Zr₅NiPt₂ (#115) was studied in r2SCAN (remark: doubtful: the cell and its end members may not have kept one structure), where its mixing energy relative to Zr₅Pt₃ and Zr₅Ni₃ in the P4̄m2 structure equals -16.32 meV atom⁻¹.